First-principles data

Crystal & System & Method & Remark & Thermochemical threshold energy at 0 K [eV] \\
\hline
gas-phase dissociative electron attachment e⁻ + MoCp2(NH2) → MoCp(NH2)⁻ + Cp & - & B2GP-PLYP-D3(BJ)//ωB97X-D3(BJ) & not checked against measurements; spin-contaminated; an electronic state is unsure & 3.62 \\
electron-induced ion-pair dissociation of gaseous Ni(CO)(PH3) into CO⁺ and Ni(PH3)⁻ & - & r2SCAN-D4//ωB97X-D3(BJ) & not checked against measurements; the double hybrid and the other functionals disagree & 16.21 \\
fragmentation of an isolated CH3OO molecule into O2⁻ and CH3 upon electron attachment & parent molecule: methylperoxyl radical & B2GP-PLYP-D3(BJ)//ωB97X-D3(BJ) & not checked against measurements & 0.81 \\
gas-phase ion-pair formation e⁻ + Fe(C2Me2)(CO)3 → Fe(C2Me2)(CO)2⁻ + CO⁺ + e⁻ & C2Me2: 2-butyne & B2GP-PLYP-D3(BJ)//ωB97X-D3(BJ) & not checked against measurements; the double hybrid and the other functionals disagree & 15.37 \\
the gas-phase dissociative ionization e⁻ + Rh(hfac)(cod) → Rh(cod)⁺ + hfac + 2 e⁻ & cod: 1,5-cyclooctadiene, hfac: hexafluoroacetylacetonato & ωB97M-V//ωB97X-D3(BJ) & not checked against measurements & 10.65 \\
dissociative electron ionisation of an isolated IrHCl3 molecule giving neutral IrHCl2, Cl⁺ and 2 outgoing electrons & - & ωB97M-V//ωB97X-D3(BJ) & not checked against measurements & 15.32 \\
the gas-phase dissociative electron attachment e⁻ + Si(tBu)Cl3 → Si(tBu)Cl2 + Cl⁻ & - & r2SCAN-D4//ωB97X-D3(BJ) & not checked against measurements & 1.10 \\
the gas-phase ion-pair formation e⁻ + Rh(allyl) → Rh⁺ + allyl⁻ + e⁻ & - & PBE0-D3(BJ)//ωB97X-D3(BJ) & not checked against measurements; an atom's spin-orbit lowering may be too small & 10.01 \\
gas-phase dissociative ionization e⁻ + WCl5(PMe3) → WCl4(PMe3) + Cl⁺ + 2 e⁻ & - & ωB97M-V//ωB97X-D3(BJ) & not checked against measurements & 15.53 \\
gas-phase dissociative electron attachment e⁻ + GaMe2Cl → GaMeCl + CH3⁻ & - & ωB97M-V//ωB97X-D3(BJ) & not checked against measurements & 3.15 \\
dissociative electron ionisation of an isolated Ru(CO)3(N2) molecule into Ru(CO)2(N2)⁺, neutral CO and 2 outgoing electrons & - & B2GP-PLYP-D3(BJ)//ωB97X-D3(BJ) & not checked against measurements & 9.43 \\
dissociative ionization of gas-phase CF2ICF2I by electron impact to give CF2ICFI⁺ + F + 2e⁻ & parent molecule: tetrafluoro-1,2-diiodoethane & CCSD(T)//ωB97X-D3(BJ) & - & 12.90 \\
gas-phase dissociative ionization e⁻ + NiCp(allyl) → NiCp + allyl⁺ + 2 e⁻ & - & r2SCAN-D4//ωB97X-D3(BJ) & not checked against measurements & 11.80 \\
the gas-phase dissociative electron attachment e⁻ + Li(OH) → Li + OH⁻ & - & B2GP-PLYP-D3(BJ)//ωB97X-D3(BJ) & not checked against measurements & 2.59 \\
gas-phase dissociative ionization e⁻ + ScH(NHMe)2 → ScH(NHMe)⁺ + NHMe + 2 e⁻ & - & B2GP-PLYP-D3(BJ)//ωB97X-D3(BJ) & not checked against measurements & 10.12 \\
dissociative electron ionisation of an isolated CHF2OCH3 molecule giving neutral CH3OCHF, F⁺ and 2 outgoing electrons & parent molecule: difluoromethyl methyl ether & CCSD(T)//ωB97X-D3(BJ) & - & 22.64 \\
polar dissociation of an isolated NbCl5(PH3) molecule to NbCl4(PH3)⁺ and Cl⁻ by electron impact & - & PBE0-D3(BJ)//ωB97X-D3(BJ) & not checked against measurements & 6.79 \\
gas-phase ion-pair formation e⁻ + Ni(EtCp)H → NiH⁺ + EtCp⁻ + e⁻ & - & PBE0-D3(BJ)//ωB97X-D3(BJ) & not checked against measurements & 9.65 \\
reaction V(O)H2(g) + e⁻ → VH2(g) + O⁻(g) & - & CCSD(T)//ωB97X-D3(BJ) & not checked against measurements; some of this molecule's thresholds have a large triples correction & 5.27 \\
gas-phase dissociative electron attachment e⁻ + GaMe(vinyl) → GaMe + C2H3⁻ & - & CCSD(T)//ωB97X-D3(BJ) & not checked against measurements & 1.07 \\
gas-phase dissociative ionization e⁻ + BMe2(NCO) → BMe2⁺ + NCO + 2 e⁻ & - & B2GP-PLYP-D3(BJ)//ωB97X-D3(BJ) & not checked against measurements & 11.93 \\
reaction CHFBr(g) + e⁻ → CFBr(g) + H⁻(g) & - & r2SCAN-D4//ωB97X-D3(BJ) & not checked against measurements & 2.71 \\
gas-phase dissociative electron attachment e⁻ + Hf(MeCp)2Me(OMe) → Hf(MeCp)Me(OMe)⁻ + MeCp & - & r2SCAN-D4//ωB97X-D3(BJ) & not checked against measurements & 3.69 \\
dissociative electron ionisation of an isolated SiFClBr2 molecule giving neutral SiClBr2, F⁺ and 2 outgoing electrons & - & PBE0-D3(BJ)//ωB97X-D3(BJ) & not checked against measurements & 23.62 \\
gas-phase ion-pair formation e⁻ + Ti(SiH3)(OMe)3 → Ti(OMe)3⁺ + SiH3⁻ + e⁻ & - & ωB97M-V//ωB97X-D3(BJ) & not checked against measurements & 7.29 \\
reaction IrO2H(g) + e⁻ → IrO2(g) + H⁻(g) & - & B2GP-PLYP-D3(BJ)//ωB97X-D3(BJ) & not checked against measurements & 2.97 \\
the gas-phase dissociative electron attachment e⁻ + Si(OMe)3(OAc) → Si(OMe)2(OAc) + OCH3⁻ & - & r2SCAN-D4//ωB97X-D3(BJ) & not checked against measurements & 3.28 \\
gas-phase dissociative ionization e⁻ + Mo(dmae)2 → Mo(dmae) + dmae⁺ (rearranged) + 2 e⁻ & dmae: 2-dimethylaminoethoxo & PBE0-D3(BJ)//ωB97X-D3(BJ) & not checked against measurements; a ground state's spin is unsure & 9.92 \\
the gas-phase dissociative ionization e⁻ + In(AsH3) → In⁺ + AsH3 + 2 e⁻ & - & CCSD(T)//ωB97X-D3(BJ) & not checked against measurements & 5.73 \\
gas-phase ion-pair formation e⁻ + Al(iBu)2 → Al(iBu)⁺ + iBu⁻ + e⁻ & - & PBE0-D3(BJ)//ωB97X-D3(BJ) & not checked against measurements & 8.95 \\
gas-phase dissociative ionization e⁻ + Sn(OH)(OiPr) → Sn(OiPr)⁺ + OH + 2 e⁻ & - & B2GP-PLYP-D3(BJ)//ωB97X-D3(BJ) & not checked against measurements & 10.30 \\
the gas-phase dissociative ionization e⁻ + MoCl3(OMe) → MoCl3 + OCH3⁺ (rearranged) + 2 e⁻ & - & B2GP-PLYP-D3(BJ)//ωB97X-D3(BJ) & not checked against measurements & 10.61 \\